Crystal, Symmetry, System, Method, Remark, Result
V3CoGaSe8 (vanadium cobalt gallium selenide), "R3m, No. 160", "point defect As_Se (next to 1 Ga and 3 V), 1/16 substitution", r2SCAN meta-GGA, "doubtful: the average over energy may be far from the value at the Fermi level itself, and can even change the other way", density of states within about 0.4 eV of the Fermi level 0.263 states/eV per atom; spin polarisation near the Fermi level 59.87 %
A15 Nb3Al, Pm-3n, "Pt substituting for Al, 25% Pt", r2SCAN meta-GGA, -, density of states within about 0.4 eV of the Fermi level 0.982 states/eV per atom
HgGeTe, P3m1, "neutral Hg vacancy, 27-atom cell", DFT (PBEsol), -, density of states within about 0.4 eV of the Fermi level 0.250 states/eV per atom
EuGe2-type BaSi2, -, "point defect Na_Ba, 16.7% Na doping", SCAN, -, density of states within about 0.4 eV of the Fermi level 0.259 states/eV per atom
Cu2ZnAlTe4 (copper zinc aluminum telluride), "Fmm2, No. 42", -, r2SCAN meta-GGA, -, density of states within about 0.4 eV of the Fermi level 0.445 states/eV per atom
NaBa2Ta3O9, P-3m1, "N substituting for O (4-fold site), 1 in 18", MS1, -, density of states within about 0.4 eV of the Fermi level 0.176 states/eV per atom
6R-TaS2, -, "point defect Cr_Ta (site 1 of 2), 1/8 substitution", TM, -, density of states within about 0.4 eV of the Fermi level 0.459 states/eV per atom; spin polarisation near the Fermi level -5.46 %; net spin moment of the cell 3.002 μB; largest spin moment on one atom 2.578 μB
HfTiNiSi2 (hafnium titanium nickel silicide), "Pmc21, No. 26", -, HISS, -, density of states within about 0.4 eV of the Fermi level 0.298 states/eV per atom; energy of mixing from Ti2NiSi2 and Hf2NiSi2 in the P4/mbm structure 8.508 meV/atom
TaNbW2Se8 (tantalum niobium tungsten selenide), "P3m1, No. 156", -, HSE06 hybrid DFT, -, density of states within about 0.4 eV of the Fermi level 0.309 states/eV per atom
Y4PSe2S, "P2/m, No. 10", -, rev-vdW-DF2, -, density of states within about 0.4 eV of the Fermi level 0.385 states/eV per atom
Pd2CuSn, P4/mmm, -, vdW-DF3-opt1, "doubtful: the average over energy may be far from the value at the Fermi level itself, and can even change the other way", density of states within about 0.4 eV of the Fermi level 0.413 states/eV per atom
MnNi3Se4 (manganese nickel selenide), "P-43m, No. 215", "point defect As_Se, 1/16 substitution", optB86b-vdW, "doubtful: the average over energy may be far from the value at the Fermi level itself, and can even change the other way", density of states within about 0.4 eV of the Fermi level 0.670 states/eV per atom